{"formula": "Cu2 Ga12 La1 Sr1", "sg": "I4/mmm, tetragonal", "xc": "BEEF-vdW", "remark": "doubtful: it includes the strain energy of another functional's geometry", "ΔE_mix vs. P4/mmm SrCuGa₆ and P4/mmm LaCuGa₆ [meV per atom]": 2.284}